{"compound": "Ga2CaSr2P4", "space_group": "P1, no. 1", "method": "DFT-r2SCAN", "mh* (harmonic average over directions) [m₀]": 0.348, "energy of mixing ΔE_mix (reference states: Sr3Ga2P4 and Ca3Ga2P4, both in space group C2/c) [meV atom⁻¹]": 1.23}
{"compound": "AlRbSe2", "space_group": "Ama2, no. 40", "method": "AK13", "remark": "doubtful", "mh* (harmonic average over directions) [m₀]": 2.813}
{"compound": "GaInSTe", "space_group": "R3m, no. 160", "system": "sheet, 3 ML", "method": "DFT (LDA)", "mh* (harmonic average over directions) [m₀]": 2.009}
{"compound": "MnZrBa2O6", "space_group": "Fm-3m, no. 225", "method": "DFT-PBEsol", "remark": "not the ground state; doubtful", "mh* (harmonic average over directions) [m₀]": 3.417}
{"compound": "MoWSSe3", "space_group": "P21/m, no. 11", "method": "rev-vdW-DF2", "mh* (harmonic average over directions) [m₀]": 0.941}
{"compound": "Ge4SnSiN8", "space_group": "R3m, no. 160", "method": "DFT-PBEsol", "mh* (harmonic average over directions) [m₀]": 0.718, "GH [GPa]": 162.1, "polycrystalline Young's modulus (Hill) [GPa]": 394.0, "c11 [GPa]": 474.4, "c12 [GPa]": 128.6, "c13 [GPa]": 93.58}
{"compound": "ZnLiNaO2", "space_group": "C2/m, no. 12", "method": "DFT (LDA)", "remark": "doubtful", "mh* (harmonic average over directions) [m₀]": 0.924}
{"compound": "InSbS4", "space_group": "P2/m", "method": "r²SCAN-L", "mh* (harmonic average over directions) [m₀]": 0.836}
{"compound": "RaBa3Te4", "space_group": "Pm-3m, no. 221", "method": "HSEsol+SOC", "mh* (harmonic average over directions) [m₀]": 0.327, "GH [GPa]": 18.01, "polycrystalline Young's modulus (Hill) [GPa]": 45.56, "largest normal-mode wavenumber at the simulation cell's Brillouin-zone center [cm^-1]": 101.9, "energy of mixing ΔE_mix (reference states: RaTe and BaTe, both in space group Fm-3m) [meV atom⁻¹]": 5.138, "Poisson's ratio νH in the Hill approximation": 0.265}
{"compound": "Zn4MgSeS4", "space_group": "Cm, no. 8", "method": "DFT-r2SCAN", "mh* (harmonic average over directions) [m₀]": 0.457}
{"compound": "Ag3Rb2CsAsP", "space_group": "R3m, no. 160", "method": "DFT (LDA)", "mh* (harmonic average over directions) [m₀]": 0.463, "energy of mixing ΔE_mix (reference states: CsRb2Ag3As2 and CsRb2Ag3P2, both in space group R-3m) [meV atom⁻¹]": 0.778}
{"compound": "CuTeSeCl", "space_group": "P21/c, no. 14", "method": "r²SCAN+D4", "mh* (harmonic average over directions) [m₀]": 2.368}
{"compound": "PbAt2", "space_group": "P63mc", "method": "SCAN", "mh* (harmonic average over directions) [m₀]": 0.517}
{"compound": "BiSb7O4S8", "space_group": "I4mm, no. 107", "method": "r²SCAN+D3(BJ)", "remark": "doubtful: the gap is so narrow that the bands may be inverted", "mh* (harmonic average over directions) [m₀]": 0.051}
{"compound": "V2Nb2Sr5O15", "space_group": "P3m1, no. 156", "method": "DFT-r2SCAN", "remark": "doubtful", "mh* (harmonic average over directions) [m₀]": 1.591}
{"compound": "SnK2I6", "space_group": "P21/c, no. 14", "method": "DFT-r2SCAN", "remark": "doubtful", "mh* (harmonic average over directions) [m₀]": 2.393}
{"compound": "MnBa2B2O6", "space_group": "C2/m, no. 12", "method": "DFT-r2SCAN", "remark": "not the ground state; doubtful", "mh* (harmonic average over directions) [m₀]": 1.898}
{"compound": "BiAgRb2Cl6", "space_group": "I4/m, no. 87", "method": "DFT-PBEsol", "mh* (harmonic average over directions) [m₀]": 0.489}
{"compound": "RbCsSb2S4", "space_group": "C2, no. 5", "method": "DFT-PBEsol", "mh* (harmonic average over directions) [m₀]": 1.912, "GH [GPa]": 5.76, "polycrystalline Young's modulus (Hill) [GPa]": 15.26, "Poisson's ratio νH in the Hill approximation": 0.326, "longitudinal wave speed cL in a polycrystal [km/s]": 2.483}
{"compound": "K2TlVSe4", "space_group": "I-42m", "method": "DFT-PBEsol", "remark": "doubtful", "mh* (harmonic average over directions) [m₀]": 0.885}
{"compound": "Ga2Te5", "space_group": "C2/m, no. 12", "method": "BEEF-vdW", "remark": "doubtful", "mh* (harmonic average over directions) [m₀]": 0.359}
{"compound": "Cu2MgSiS2TeSe", "space_group": "Cm, no. 8", "method": "DFT-r2SCAN", "remark": "doubtful", "mh* (harmonic average over directions) [m₀]": 0.539}
{"compound": "W2VReTe8", "space_group": "Imm2", "method": "rev-vdW-DF2", "mh* (harmonic average over directions) [m₀]": 1.677}
{"compound": "Au4Rb3Cs", "space_group": "R-3m, no. 166", "method": "optPBE-vdW", "mh* (harmonic average over directions) [m₀]": 0.229}
{"compound": "BiCdAsO5", "space_group": "P-1, no. 2", "method": "DFT-r2SCAN", "remark": "doubtful", "mh* (harmonic average over directions) [m₀]": 2.580}
{"compound": "GaAgCa2Se4", "space_group": "I-42m, no. 121", "method": "DFT-PBEsol", "mh* (harmonic average over directions) [m₀]": 2.168, "c11 [GPa]": 46.52, "c12 [GPa]": 42.12, "c13 [GPa]": 40.20, "c33 [GPa]": 56.65, "c44 [GPa]": -2.71}
{"compound": "IrKSe2", "space_group": "R-3m, no. 166", "method": "DFT-PBEsol", "remark": "doubtful", "mh* (harmonic average over directions) [m₀]": 0.797}
{"compound": "Cs2TeO2F4", "space_group": "C2/m, no. 12", "method": "r²SCAN+D4", "remark": "doubtful", "mh* (harmonic average over directions) [m₀]": 4.445}
{"compound": "GaF3", "space_group": "R-3m, no. 166", "method": "DFT-PBEsol", "remark": "doubtful", "mh* (harmonic average over directions) [m₀]": 2.436}
{"compound": "Ge4SSe3", "space_group": "P21/m, no. 11", "system": "sheet, 3 ML", "method": "r²SCAN+rVV10", "mh* (harmonic average over directions) [m₀]": 1.530}
{"compound": "ZnHgSe2", "space_group": "Pna21, no. 33", "method": "DFT-r2SCAN", "mh* (harmonic average over directions) [m₀]": 0.152}
{"compound": "Bi4ScSbTe9", "space_group": "Cm, no. 8", "method": "r²SCAN+rVV10", "mh* (harmonic average over directions) [m₀]": 0.331}